Computed values

In at the Σ13 (431)[-111] STGB in fcc Cu (solute swapped for a Cu atom 1.6 Å from the plane of the boundary, one per 0.98 nm² of boundary area) was studied in r2SCAN meta-GGA (remark: this method missed its lab check), where its solute segregation energy, referenced to a substitutional site in bulk Cu (negative values favour segregation) equals -0.70 eV.